DFT results

Within HSE, Ba2BiCl in R-3m is found to have a calculated band gap Eg of 1.25 eV. Rb2ZrBr6 in Fm-3m was studied in HSE, where its calculated direct gap Eg^dir equals 3.77 eV. Within DD-r²SCANH, Mg2PN3 in Cmc21 is found to have an Eg^dir − Eg (DD-r2SCANH) of 0.73 eV. Within r²SCAN, ScInS2 in R-3m is found to have a r2SCAN high-frequency relative permittivity of 9.79. Within r²SCAN+rVV10, CuIn2Te3I in Cm is found to have a volumetric mass density of 5.63 g/cm³, an energy above the lowest-energy combination of other phases of 22 meV atom⁻¹ and an atomisation energy per atom of 3.02 eV atom⁻¹. Sr2SbBr in R-3m was studied in HSE, where its calculated band gap Eg equals 1.61 eV. cubic potassium hexachlorostannate was studied in r²SCAN+rVV10, where its magnetic moment per atom equals 0.00 μB per atom. Within r²SCAN+rVV10, Ca2BiCl in R-3m is found to have a cell volume per atom of 30.2 Å³/atom.